Compound; Case; Functional; Remark; out-of-plane IR intensity per cell [km/mol]
Si(110) slab with a single H atom adsorbed on every top-layer atom; band of the Si-H stretch of SiH bonded to three Si (4 modes per cell) at the reacting site after the step Si-H* + MoO2Cl2 → Si-MoO2Cl* + HCl, simulation cell of 1.3 nm²; rev-vdW-DF2; "not checked against measurements; the product may have lower forms"; 12
low-cristobalite SiO2(101) (single-silanol coverage: 4.9 nm⁻²); "band of the Si-O stretch of OH bonded to Hf and Si (mixed with the motion of the slab's own bonds; one mode per cell) at the reacting site before the step O-HfCl3* + H2O → O-HfCl2(OH)* + HCl (earlier: HfCl4 binds at O-H and loses Cl as HCl), simulation cell of 1.6 nm²"; PBEsol; "not checked against measurements; less sure, as it couples to atoms that were held"; 31
β-Si3N4(0001) covered with NH2 (6.0 nm⁻²) and NH (6.0 nm⁻²); "band of the N-H stretch of weakly hydrogen-bonded NH bonded to two Si (one mode per cell) at the reacting site before the step N-MoF5* + NH3 → N-MoF4(NH2)* + HF (earlier: MoF6 binds at N-H and loses F as HF; one surface proton had also moved), simulation cell of 1.5 nm²"; PBEsol; not checked against measurements; 22